Simulation summary

According to DFT-PBEsol, Cu2MgSiS2Te2 in C2 has an effective mass of electrons of 0.16 m0. According to TASK, AgMgKTe2 in I-4m2 has an effective mass of electrons of 0.27 m0. At the vdW-DF2 level, ScSb3SeTe5 in R3m shows an effective mass of electrons of 0.18 m0. At the DFT-r2SCAN level, LuSb2O4Cl in P4/mmm shows an effective mass of electrons of 0.28 m0. At the LMBJ level, magnesium metasilicate (MgSiO3) in R32 shows an effective mass of electrons of 0.44 m0. According to HISS, Hg4MgSSeTe3 in Cm has an effective mass of electrons of 0.07 m0. According to r2SCAN+SOC, HfNaKF6 in P312 has an effective mass of electrons of 0.64 m0. At the MVS level, Ti2HfO6 in Cm (remark: doubtful) shows an effective mass of electrons of 1.95 m0. According to DFT-r2SCAN, RuInKH6 in P312 has an effective mass of electrons of 0.78 m0. At the TPSS level, SrCd4O5 in I4/m shows an effective mass of electrons of 0.18 m0. At the TASK level, Zn2KRbP2 in P-3m1 shows an effective mass of electrons of 0.50 m0. According to TASK, ZnCaSrS3 in C2/c has an effective mass of electrons of 0.45 m0. At the DFT-r2SCAN level, Zn2Si2P2SbAs in P1 shows an effective mass of electrons of 0.26 m0. According to rev-vdW-DF2, SnBiSbTe4 in R3m (remark: doubtful: the gap is so narrow that the bands may be inverted) has an effective mass of electrons of 0.10 m0. At the DFT (LDA) level, CuS2Cl in C2221 shows an effective mass of electrons of 0.78 m0. According to TASK, SnGeSi4 in P3m1 has an effective mass of electrons of 0.27 m0. At the MS0 level, Sn2CaSe3 in P-3m1 shows an effective mass of electrons of 0.18 m0. At the mBJ level, Cd5PbSe6 in R3 shows an effective mass of electrons of 0.27 m0. According to DFT-PBEsol, CdKRbTe2 in I-4m2 has an effective mass of electrons of 0.11 m0. According to WC, Ba3OSe2 in P-3m1 has an effective mass of electrons of 0.44 m0. According to vdW-DF-C09, RbCl2F in P4/mmm has an effective mass of electrons of 0.46 m0. According to MGGAC, Mg2Rb2PSb in P4mm has an effective mass of electrons of 0.36 m0. At the DFT (LDA) level, GaIrZrMg in F-43m shows an effective mass of electrons of 1.45 m0. At the DFT-PBEsol level, AlCaNaH6 in F-43m shows an effective mass of electrons of 0.51 m0.